Calculated properties

Li2Fe2Ru2O9 (space group P3c1) was studied in r2SCAN, where its net moment equals 0.0 μB/atom.
Within r2SCAN+rVV10, orthorhombic bismuth molybdenum oxide (Bi₂MoO₅) (space group Pca2₁) is found to have a net moment of 0.0 μB/atom.
orthorhombic barium manganese oxide (Ba₂Mn₂O₅) (space group Ama2) was studied in r2SCAN, where its net moment equals 0.0 μB/atom.
Within r2SCAN, monoclinic Fe-Ru-Cu-Ga compound Fe₂Ru₂CuGa₇ (space group C2) is found to have a net moment of 0.0 μB/atom.
AgZn2AlTe4 (space group I-42m) was studied in r2SCAN+rVV10, where its net moment equals 0.0 μB/atom.
cubic Hf-Zn compound HfZn (space group Pm-3m) was studied in r2SCAN, where its net moment equals 0.0 μB/atom.
Ti2TaS5 (space group P-1) was studied in r2SCAN+rVV10, where its net moment equals 0.0 μB/atom.
tetragonal barium tin oxide (BaSn₂O₅) (space group I-4m2) was studied in r2SCAN, where its net moment equals 0.0 μB/atom.
BaZrSnO5 (space group P4/nmm) was studied in r2SCAN, where its net moment equals 0.0 μB/atom.
Ti2NiGe2 (space group P21/m) was studied in r2SCAN (remark: the magnetic order is undecided), where its net moment equals 0.0 μB/atom.
Within r2SCAN+rVV10, monoclinic iron gold arsenide (Fe₂AuAs) (space group Cm) (remark: the magnetic order is undecided) is found to have a net moment of 1.1 μB/atom.
orthorhombic sodium copper hafnium sulfide (NaCuHfS₃) (space group Cmcm) was studied in r2SCAN, where its net moment equals 0.0 μB/atom.
Within r2SCAN, orthorhombic barium lanthanum antimonide (Ba₃La₂Sb₄) (space group P2₁2₁2₁) is found to have a net moment of 0.0 μB/atom.
Within r2SCAN+U, AgFe4F14 (space group C2/c) is found to have a net moment of 0.0 μB/atom.
Within r2SCAN+rVV10, monoclinic BiSb₂S₅ (space group C2/m) is found to have a net moment of 0.0 μB/atom.
rhombohedral CsMg(BF₄)₃ (space group R-3) was studied in r2SCAN, where its net moment equals 0.0 μB/atom.